First-principles data

compound  space group  theory  result
Ca4ZnCdAs4  Cm, No. 8  DFT-PBEsol  cell length a 16.00 Å; unit cell dimension b 4.226 Å; c-axis length 7.050 Å; crystal density 4.445 g/cc; average nearest-neighbour interatomic distance 2.718 Å; cell angle beta (conventional cell) 91.03 degrees
Al2BAs3  I-4m2, No. 119  DFT (LDA)  calculated minimum direct band gap 0.815 eV